Calculated properties

With r²SCAN, we obtain for CaAgAuIn (F-43m) an elastic constant (C11) of 84.6 GPa, an elastic constant (C12) of 60.1 GPa and an elastic constant (C44) of 26.4 GPa.